{"formula": "ScAl3", "sg": "R-3m", "case": "(01-12) surface, ending in 2 Al over ScAl and, on the other side, ending in Al over Sc", "xc": "r2SCAN meta-GGA", "avg. surface energy γ_s [J/m2]": 1.33, "mean surface stress (f_xx + f_yy)/2 (tension positive) [N/m]": 1.8}
{"formula": "Ru4Al13 intermetallic", "sg": "No. 12", "case": "(40-1) facet, terminated by 4 Al (out of Ru2Al9), with 2 Al, Ru2Al5 (out of Ru2Al9) and Al beneath and, on the other side, terminated by 4 Al (out of Ru2Al9), with 2 Al, Al, Ru2Al5 (out of Ru2Al9) and Al beneath", "xc": "r2SCAN meta-GGA", "avg. surface energy γ_s [J/m2]": 1.65, "mean surface stress (f_xx + f_yy)/2 (tension positive) [N/m]": 1.5}
{"formula": "lanthanum yttrium oxide (LaY3O6)", "sg": "No. 5", "case": "(001) facet, YO3-terminated, with 2 Y beneath and, on the other side, LaO2-terminated, with YO beneath", "xc": "r2SCAN meta-GGA", "avg. surface energy γ_s [J/m2]": 1.21, "height of occupied surface states above the valence-band maximum (VBM) [eV]": 0.21, "E_CBM − E_SS (lowest unoccupied surface state) [eV]": 0.45, "mean surface stress (f_xx + f_yy)/2 (tension positive) [N/m]": 0.2}
{"formula": "Hf2Cr2C3", "sg": "C2/m", "case": "(100) surface, ending in C over Hf and, on the other side, ending in Hf over Cr", "xc": "r2SCAN meta-GGA", "avg. surface energy γ_s [J/m2]": 3.02, "mean surface stress (f_xx + f_yy)/2 (tension positive) [N/m]": -0.5}
{"formula": "D023 MnPd3", "sg": "I4/mmm", "case": "(001) surface, ending in MnPd over 2 Pd and, on the other side, ending in 2 Pd over MnPd", "xc": "r2SCAN meta-GGA", "avg. surface energy γ_s [J/m2]": 1.72, "mean surface stress (f_xx + f_yy)/2 (tension positive) [N/m]": 1.9}
{"formula": "strontium ruthenium oxide (Sr2Ru3O10)", "sg": "No. 2", "case": "(001) facet, terminated by a half-occupied layer of O, with O and Sr beneath", "xc": "r2SCAN meta-GGA", "avg. surface energy γ_s [J/m2]": 0.66, "mean surface stress (f_xx + f_yy)/2 (tension positive) [N/m]": -1.0}
{"formula": "cadmium beryllium telluride (Cd4BeTe5)", "sg": "No. 82", "case": "(132) facet, Te-terminated, with Cd4BeTe3 beneath", "xc": "r²SCAN+rVV10", "avg. surface energy γ_s [J/m2]": 0.40, "mean surface stress (f_xx + f_yy)/2 (tension positive) [N/m]": 0.3}
{"formula": "barium lanthanum boride (Ba2LaB18)", "sg": "No. 123", "case": "(100) facet, Ba2La-terminated, with 3 B beneath and, on the other side, terminated by 3 B, with 12 B beneath", "xc": "r2SCAN meta-GGA", "avg. surface energy γ_s [J/m2]": 2.36, "mean surface stress (f_xx + f_yy)/2 (tension positive) [N/m]": -1.0}